Calculated properties

At the r²SCAN+rVV10 level, the (010) face of CaThSi3 [Cmcm] shows a surface energy of 0.67 J/m2. According to r²SCAN, the (101) face of MgCoGa2 [Pnma] (spin-unpolarized) has a surface energy of 1.35 J/m2. According to r²SCAN+rVV10, the (0001) face of CdI2-type magnesium bromide has a surface energy of 0.10 J/m2. According to r²SCAN, the (10-17) face of O3-sodium cobalt oxide (spin-unpolarized) has a surface energy of 1.32 J/m2. According to r²SCAN, the (103) face of LiGaSi2N4 [I-4] (remark: may be polar) has a surface energy of 2.81 J/m2. According to PBE, the (211) face of Ca3SbO [Pm-3m] has a surface energy of 0.31 J/m2. According to r²SCAN+rVV10, the (111) face of Ta2MoSn [Fm-3m] (remark: perhaps lowered by a distortion) has a surface energy of 1.83 J/m2. According to PBE, the (331) surface of SrLaIr [F-43m] has a surface energy of 0.55 J/m2. According to PBE, the (10-1) surface of NaYTa2N4 [P2/m] has a surface energy of 0.93 J/m2. At the r²SCAN level, the (111) face of La3Tl5 [Cmcm] shows a surface energy of 0.74 J/m2. According to r²SCAN+rVV10, the (001) face of LaNiBi [P4/nmm] (spin-unpolarized) has a surface energy of 0.56 J/m2. According to PBE, the (100) face of Pd2B2O [I4/mmm] has a surface energy of 1.09 J/m2. At the r²SCAN level, the (105) face of SrRh2Ge2 [I4/mmm] shows a surface energy of 1.17 J/m2. At the r²SCAN level, the (001) surface of RaAl2Ge2 [I4/mmm] shows a surface energy of 0.53 J/m2. According to r²SCAN+rVV10, the (001) surface of Ac2PoO2 [I4/mmm] has a surface energy of 0.81 J/m2. At the r²SCAN level, the (110) face of L12 La3In shows a surface energy of 0.96 J/m2. According to PBE, the (011) face of NbPS [Immm] has a surface energy of 0.35 J/m2. According to r²SCAN, the (11-20) face of Ba2NiSi3 [P-62m] (spin-unpolarized) has a surface energy of 0.66 J/m2. At the r²SCAN+rVV10 level, the (0001) face of CaAuSb [P63mc] shows a surface energy of 0.94 J/m2. According to r²SCAN+rVV10, the (110) face of TiVRe2 [Fm-3m] has a surface energy of 3.61 J/m2. At the r²SCAN+rVV10 level, the (101) face of LaIrSb [Pnma] shows a surface energy of 1.08 J/m2. At the PBE level, the (110) surface of VTc [Pm-3m] shows a surface energy of 2.95 J/m2. At the r²SCAN+rVV10 level, the (10-12) face of SrAgBi [P63/mmc] shows a surface energy of 0.72 J/m2. According to PBE, the (10-12) face of hexagonal close-packed lutetium has a surface energy of 1.14 J/m2. According to r²SCAN+rVV10, the (111) face of MnP-type palladium monogermanide [Pnma] has a surface energy of 1.37 J/m2. According to PBE, the (0001) face of Ca5Sb3 [P63/mcm] has a surface energy of 0.46 J/m2. According to r²SCAN+rVV10, the (01-2) surface of PbTi2SnO6 [P-1] has a surface energy of 0.61 J/m2. At the r²SCAN+rVV10 level, the (321) face of Ca3Ir4Ge4 [I-43m] shows a surface energy of 1.58 J/m2. At the r²SCAN level, the (001) surface of LaCoSi2 [Cmcm] shows a surface energy of 1.31 J/m2. According to r²SCAN+rVV10, the (101) face of Cs2SnBrF5 [I4mm] has a surface energy of 0.14 J/m2. At the r²SCAN level, the (10-11) face of Er3Pt2 [R-3] shows a surface energy of 1.09 J/m2. According to r²SCAN+rVV10, the (11-21) face of Yb3Si5 [P-62m] has a surface energy of 1.26 J/m2.